Calculated properties

When In3Ga3Sb2As4 [Cm] is calculated with PBEsol, the longitudinal speed of sound in a polycrystal is 4.085 km/s, the transverse speed of sound in a polycrystal is 2.259 km/s and the elastic Debye temperature is 248.7 K.
We ran r2SCAN on IrCuAl2(1 1 0) [Cmme] (film thickness 4.3 Å) and found that its surface energy is 1.76 J/m².
We ran HSE06@PBE on SrPbTe2(11-20) [R-3m] (film thickness 9.4 Å) and found that its calculated band gap is 2.14 eV.
When a two-dimensional (2D) nanosheet of tetragonal iron telluride [P4/nmm] (1 monolayer) is calculated with LDA, the largest spin moment on one atom is 1.758 μB.
When a neutral vacant indium site in indium antimonide (32-atom host supercell, In-rich regime) is calculated with r²SCAN+SOC (remark: doubtful: it includes the strain energy of another functional's geometry), the formation energy is 3.20 eV.
We ran PBEsol on a neutral nitrogen interstitial in IrPtGeSi [Pmc2_1] (vs. pure elements, 32 atoms/cell) and found that its formation energy is 2.54 eV.
We ran PBE on LaYGa2O6 [R32] (remark: doubtful) and found that its hole mass (harmonic mean over directions) is 1.721 m_e.
We ran WC on a neutral vacant oxygen site (site 2 of 4) in VNb2TaO8 [Cmm2] (vs. pure elements, 24 atoms/cell) (remark: doubtful: it includes the strain energy of another functional's geometry) and found that its formation energy is 6.49 eV.
We ran PBE on arsenic on the silicon site (8-fold site) in BaIn4Si3 [P4/mmm] (dopant: As, 8.33%) and found that its density of states within about 0.4 eV of the Fermi level is 0.472 states/eV per atom.
When CdZn3S3Se [Cm] is calculated with PBEsol, the volume is 21.4 Å³ per atom.
We ran PBEsol on nitrogen on the oxygen site (3-fold site) in M-yttrium niobate (dopant: N, 12.5%) and found that its lattice constant a is 7.123 Å, its lattice constant b is 10.95 Å, its lattice constant c is 5.101 Å, its mean distance from the doped site to its nearest neighbour is 1.911 Å and its change in volume per atom is 1.496 %.
We ran EAM (force field) on FePtNi [P3m1] and found that its volume is 12.1 Å³ per atom.